Calculated properties

DFT (r2SCAN) predicts that nitrogen substituting for oxygen in amorphous indium gallium zinc oxide (In:Ga:Zn = 1:1:4) (average over sites) (remark: a learned potential made the glass; not checked against measurements, and a related check on crystals missed) has a charge-state transition level (+/-) referenced to the VBM of 0.59 eV.
HSEsol predicts that F on N's site next to Li on Ga's site in wurtzite GaN (space group P63mc) (in its lowest form at each charge) (remark: not checked against measurements) has a charge-state transition level (+/0) referenced to the VBM of 0.26 eV, a pressure derivative of the (+1/0) level position above the valence-band maximum of -11 meV/GPa and a ∂(E_CBM − ε(+1/0))/∂P of 47 meV/GPa.
r2SCAN with HSE06 band edges predicts that a Pd dopant on a Ge site in zinc-blende GeSi (space group F-43m) (remark: less sure for a partly filled d or f shell; a charge may not be stable) has a charge-state transition level (-/2-) referenced to the VBM of 1.07 eV and a charge-state transition level (-/2-) under the CBM of 0.02 eV.
r2SCAN with HSE06 band edges + a polaron self-interaction correction predicts that an In dopant on a Zr site in HZO (space group P2_1) (atomically ordered alloy) (remark: a charge may not be stable; the host's gap may be too narrow; the carriers probably lie mostly on the host's atoms; this method missed its lab check) has a charge-state transition level (0/-) referenced to the VBM of 0.84 eV and a charge-state transition level (0/-) under the CBM of 4.86 eV.
DD-r2SCAN gives Au in an interstitial position in monoclinic hafnium oxide (total spin moment of 1 μB in the +2 charge state and 0 μB in the +1 charge state) (remark: one charge is never the lowest (negative U)) a charge-state transition level (2+/+) referenced to the VBM of 2.59 eV and a charge-state transition level (2+/+) under the CBM of 3.99 eV.
DD-RSH-CAM gives a Ge dopant on a Mg site in rock-salt magnesium oxide (remark: the host's gap may be too wide) a charge-state transition level (2+/0) referenced to the VBM of 5.71 eV and a charge-state transition level (2+/0) under the CBM of 2.81 eV.
r2SCAN+rVV10 + SOC gives a vacancy of W in free-standing monolayer WSe2 (2H) under 2% biaxial compression (remark: such values missed their lab check) a charge-state transition level (-/2-) referenced to the VBM of 1.67 eV, a charge-state transition level (-/2-) under the CBM of -0.24 eV and a (-1/-2) charge transition level relative to the vacuum level of -3.36 eV.
r2SCAN+rVV10 + SOC predicts that an Fe atom at an interstitial site inside a suspended 2H-MoS2 monolayer (remark: the same atoms are lower as another defect; such values missed their lab check) has a charge-state transition level (2+/+) referenced to the VBM of -0.54 eV, a charge-state transition level (2+/+) under the CBM of 2.26 eV, a (+2/+1) charge transition level relative to the vacuum level of -6.66 eV, a charge-state transition level (+/0) referenced to the VBM of 0.76 eV, a charge-state transition level (+/0) under the CBM of 0.96 eV and a (+1/0) charge transition level relative to the vacuum level of -5.36 eV.